DFT results

Y4Rh2Au (space group No. 166) | r2SCAN meta-GGA | lattice constant a: 4.876 Å | lattice constant c: 23.86 Å | density: 7.691 g/cm³ | mean distance to the nearest neighbour: 2.948 Å | shortest distance between two atoms: 2.928 Å
Cd4SnS3Te2 (space group No. 8), neutral Vac_Cd (site 4 of 4), 30-atom simulation cell, with respect to the elemental phases | DFT-LDA (remark: doubtful: it includes the strain energy of another functional's geometry) | defect formation energy: 0.81 eV
ScHfIrRh (space group No. 216), Ag_Rh, substituted fraction x = 1/8 | HSEsol | density of states within about 0.4 eV of the Fermi level: 0.464 states/eV per atom
InGa3N2As2 (space group Cm), (010) surface, 7.2 Å film | r2SCAN meta-GGA | surface energy: -0.09 J/m2
YAu, (100) film, about 11 Å thick, with Co for the outermost Au | DFT-LDA | net moment: 0.11 μB/atom
Ag3VS3Se (space group No. 160), neutral native vanadium interstitial, 32-atom simulation cell, with respect to the elemental phases | HSE06 hybrid DFT (remark: doubtful: it includes the strain energy of another functional's geometry) | defect formation energy: -0.59 eV
IrAl3 (space group No. 194), In_Ir, In doping level: 12.5% | r2SCAN meta-GGA | lattice constant a: 4.457 Å | lattice constant c: 7.777 Å | mean distance from the doped site to its 11 nearest neighbours: 2.873 Å | change in volume per atom: 3.556 %
Fe2Co5Si (space group Pbam) | r2SCAN meta-GGA | volume: 11.0 Å³/atom
alpha-bismuth iron oxide | PBEsol+DMFT | largest lasting moment of a d shell in the paramagnet: 4.684 μB | largest instantaneous moment of a d shell: 4.713 μB
Nb2VW9 (space group No. 71) | PET-OMAD-S (machine-learned potential) | energy of formation: -0.05 eV/atom
RhPt8Pd2 (space group No. 12), (100) facet, thickness t = 6.8 Å | HSE06 hybrid DFT | calculated band gap: 0.00 eV
Hf2PtS6 (space group C2/m) | MACE-MPA-0+D3(BJ) (machine-learned potential) | bulk modulus: 43 GPa